| formula | symmetry | case | method | result |
|---|---|---|---|---|
| POCl3 | Pmn21, orthorhombic | P = 3 GPa | r2SCAN+D3(BJ) | median energy of the optical transitions 10.69 eV |
| SrCaZr2O6 | P4/mmm | - | r2SCAN | median energy of the optical transitions 8.462 eV |
| BaLi2SiO4 | I-42m, tetragonal | -2% (100) biaxial strain | PBEsol | median energy of the optical transitions 10.49 eV; energy relative to the unstrained cell 4.853 meV/atom; mean in-plane stress, positive in tension -3.067 GPa |
| Ag2GeSTe2 | Cmc21, orthorhombic | -0.8% [100] uniaxial strain | r2SCAN | median energy of the optical transitions 2.872 eV; energy relative to the unstrained cell 0.198 meV/atom; uniaxial stress, positive in tension -0.266 GPa |
| PtHfSr2O6 | Fm-3m, cubic | - | mBJ | median energy of the optical transitions 8.184 eV |
| InScY6N8 | P2/m, monoclinic | - | PBEsol | median energy of the optical transitions 3.849 eV |
| HfSi3C4 | Amm2, orthorhombic | chemically ordered, Pm | M06-HF | median energy of the optical transitions 11.71 eV |
| MgGeP2 | I-42d | - | MS1 | median energy of the optical transitions 4.954 eV |
| CdBa2Se2F2 | P-4m2, tetragonal | sheared by +1.2% between the [100] and [001] axes | r2SCAN | median energy of the optical transitions 6.063 eV; energy relative to the unstrained cell 0.361 meV/atom; shear stress 0.375 GPa |
| AuCl3 | P21/c, monoclinic | sheared by +4.5% between the [001] and [010] axes | r2SCAN+D3(BJ) | median energy of the optical transitions 4.519 eV; energy relative to the unstrained cell 2.091 meV/atom; shear stress 0.570 GPa |
| TiSnBr6 | Fm-3m, cubic | - | HSE06+BSE | median energy of the optical transitions 2.911 eV |
| BeCd3Se2Te2 | Pmm2 | on the lattice of BeHg3Se2Te2 | PBEsol | median energy of the optical transitions 4.457 eV |
| BiPO4 | Cmcm, orthorhombic | - | HSE06 | median energy of the optical transitions 8.947 eV |
| SrTa2O6 | P4/mmm | +2% biaxial strain in the (001) plane, other dimensions held | HSE06+BSE | median energy of the optical transitions 6.214 eV |
| SnS3 | P21/m | at 1.5 GPa | TASK | median energy of the optical transitions 2.455 eV |
| SrSbAsO6 | P-31m, trigonal | - | HSE06 | median energy of the optical transitions 11.73 eV |
| Mg3N2 | P-3m1 | - | PBEsol | median energy of the optical transitions 6.183 eV |
| VNbLu2O8 | C2, monoclinic | P = 3 GPa | PBEsol | median energy of the optical transitions 7.013 eV |
| Al4Ga2P5As | P3m1, trigonal | (0001) biaxial strain, ε∥ = -4.5%, ε⊥ = 0 | r2SCAN | median energy of the optical transitions 5.328 eV; energy relative to the unstrained cell 64.33 meV/atom; mean in-plane stress, positive in tension -11.98 GPa |
| SO2 | P42/mbc, tetragonal | - | rev-vdW-DF2 | median energy of the optical transitions 7.974 eV |
| BaTiAs2O8 | C2/m | - | LDA | median energy of the optical transitions 7.779 eV |
| Hg4Se3S | P-1, triclinic | - | HSE06+D3(BJ) | median energy of the optical transitions 5.102 eV |
| delafossite AgAlO2 | R-3m | +0.75% uniaxial strain along [11-20] | HSE06+BSE | median energy of the optical transitions 5.315 eV |
| Pb3MgS3Se | R3m, rhombohedral | +3% (0001) biaxial strain | r2SCAN | median energy of the optical transitions 3.582 eV; energy relative to the unstrained cell 11.96 meV/atom; mean in-plane stress, positive in tension 2.520 GPa |
| MgSiO3 post-perovskite | Cmcm | - | PBEsol | median energy of the optical transitions 12.87 eV |
| ZnSnPb2Se4 | Pm, monoclinic | in the unit cell of Pb2SnZnS4 | PBEsol | median energy of the optical transitions 3.210 eV |
| MoMgN2 | P63/mmc, hexagonal | sheared by +4.5% between the [11-20] and [0001] axes | r2SCAN | median energy of the optical transitions 4.849 eV; energy relative to the unstrained cell 11.19 meV/atom; shear stress 8.222 GPa |
| post-perovskite MgGeO3 | Cmcm, orthorhombic | -2% (100) biaxial strain | r2SCAN | median energy of the optical transitions 12.06 eV; energy relative to the unstrained cell 12.11 meV/atom; mean in-plane stress, positive in tension -10.51 GPa |
| γ-TeO2 | P212121, orthorhombic | +2% uniaxial deformation along [001], cell otherwise fixed | HSE06+BSE | median energy of the optical transitions 6.206 eV |
| Mg2AgO6I | R3 | - | r2SCAN | median energy of the optical transitions 10.00 eV |
| α-V2O5 | - | - | r2SCAN | median energy of the optical transitions 5.909 eV |
| orthorhombic GeS | Pnma | - | HSE06+BSE | median energy of the optical transitions 4.194 eV |